We ran r²SCAN on 4H-SiC (P63mc) doped with tellurium to 1.3×10²¹ cm⁻³ (2.78% of the carbon sites) (periodic array of neutral dopants, site beside 4 Si (hexagonal), at the undoped r2SCAN lattice, third-lowest competing form, site symmetry 3m) (remark: not checked against measurements) and found that its energy relative to the preferred form with site symmetry m is 0.25 eV, its mean nearest-neighbor distance of Te is 2.365 Å, its shortest nearest-neighbor distance of Te is 2.349 Å, its longest nearest-neighbor distance of Te is 2.370 Å and its displacement of Te from the lattice site is 0.06 Å.
When Si-doped β-Ga2O3 (C2/m, 4.17% of Ga sites substituted, 1.6×10²¹ cm⁻³) (periodic array of neutral dopants, site beside 4 O, at the undoped r2SCAN lattice, a competing form, moved to the site beside 6 O, site symmetry m) is calculated with r²SCAN (remark: not checked against measurements), the energy relative to the preferred form with site symmetry m is 0.78 eV, the mean nearest-neighbor distance of Si is 1.832 Å, the shortest nearest-neighbor distance of Si is 1.782 Å, the longest nearest-neighbor distance of Si is 1.889 Å and the displacement of Si from the lattice site is 0.04 Å.
When W-doped β-Ga2O3 (C2/m, 4.17% of Ga sites substituted, 1.6×10²¹ cm⁻³) (periodic array of neutral dopants, site beside 6 O, at the undoped r2SCAN lattice, a competing form, site symmetry m) is calculated with r²SCAN (remark: not checked against measurements), the energy relative to the preferred form with site symmetry m is 1.09 eV, the mean nearest-neighbor distance of W is 2.045 Å, the shortest nearest-neighbor distance of W is 1.937 Å, the longest nearest-neighbor distance of W is 2.138 Å and the displacement of W from the lattice site is 0.02 Å.
We ran r²SCAN on β-Ga2O3 (C2/m) with La on 4.17% of the Ga sites (1.6×10²¹ cm⁻³) (periodic array of neutral dopants, site beside 6 O, at the undoped r2SCAN lattice, a competing form, moved to the site beside 4 O, site symmetry m) (remark: not checked against measurements) and found that its energy relative to the preferred form with site symmetry m is 0.55 eV, its mean nearest-neighbor distance of La is 2.170 Å, its shortest nearest-neighbor distance of La is 2.156 Å, its longest nearest-neighbor distance of La is 2.208 Å and its displacement of La from the lattice site is 0.05 Å.